Sc5Co4Cu (P4/mmm), (101) surface, 12.0 Å film; SevenNet-l3i5 (machine-learned potential); specific surface energy 1.59 J m⁻²